## amorphous In-Ga oxide (In:Ga = 3:1), O atom (bonded to 4 In at 2.12 to 2.22 Å), defect-free, quenched sample 3
LAK on r2SCAN geometries results
remark: such values missed their lab check; a learned potential made the glass; the sign means little, as η is near 1
quadrupole coupling C_Q of ¹⁷O: 2.36 MHz

## Kr–Ta pair (neutral atoms, isolated), lowest electronic state found, the interaction energy over the bare nuclei's repulsion
scalar-relativistic r2SCAN results
remark: not checked against measurements; lacks spin-orbit coupling, which matters here
screening function (1.8 Å apart): 0.000435
screening function (2 Å apart): 0.000216
screening function (2.2 Å apart): 0.000104
screening function (2.4 Å apart): 5.05e-05
screening function (2.6 Å apart): 2.73e-05
screening function (2.8 Å apart): 1.51e-05

## gas-phase reaction TeMe(SiMe3) → TeMe + SiMe3
a collision-limit estimate on ωB97M(2)//PBE0-D3(BJ) results
remark: not checked against measurements; spin-orbit coupling is treated only roughly
log10 of an upper bound on the high-pressure rate constant in s⁻¹ (200 °C): -13.1
log10 of an upper bound on the high-pressure rate constant in s⁻¹ (300 °C): -7.6
log10 of an upper bound on the high-pressure rate constant in s⁻¹ (400 °C): -3.8

## Zr₅Sb₃P (space group P6₃/mcm, no. 193), r2SCAN structure
r2SCAN with spin–orbit coupling results
product ρλ of resistivity and mean free path (constant mean free path, along a): 25.2 ×10⁻¹⁶ Ω m²
product ρλ of resistivity and mean free path (constant mean free path, along c): 15.3 ×10⁻¹⁶ Ω m²
product ρλ of resistivity and mean free path (constant mean free path, from the conductivity's mean over directions): 20.8 ×10⁻¹⁶ Ω m²

## gas-phase dissociation Me-amd → CH3NC(CH3)NCH2 + H, parent molecule: the neutral radical of the N,N'-dimethylacetamidinato ligand
PBE0-D3(BJ)//ωB97X-D3(BJ) results
remark: not checked against measurements
bond dissociation energy at 0 K: 1.87 eV

## gaseous IrCl(OH), name: chloro(hydroxo)iridium
ωB97M-V//ωB97X-D3(BJ) results
remark: not checked against measurements
vertical electron affinity: 2.21 eV
adiabatic electron affinity: 2.46 eV
anion vertical detachment energy: 2.60 eV

## fcc Ir(111) / Mo-terminated A15 Mo3Al(001) junction, listed from the bottom up, matched at 15:4 surface cells, strained by up to 1.5%, each crystal's close-packed rows turned from the last one's by 14°
LAK + Landauer transport results
remark: the same calculation in r2SCAN missed its lab check on sharp joins of pure metals; an idealized interface
specific resistance: 1.89 fΩ m²
mean electron reflection probability (incident from the lower Ir): 82.2 %
mean electron reflection probability (incident from the upper Mo3Al): 42.0 %
Landauer conductance per area: 0.3289 ×10¹⁵ S/m²

## Si (elemental silicon), Nb interstitial defect, charge 0, spin 1/2, about C3v symmetry, nucleus: Si with 4 Si at 2.31 to 2.40 Å and 1 Nb at 2.52 Å, 2.52 Å from the atom with the most spin
DD-PBE0 on HSE06 geometries results
remark: sensitive to the k-mesh
net spin on the atom (in its Voronoi cell): 0.021 electrons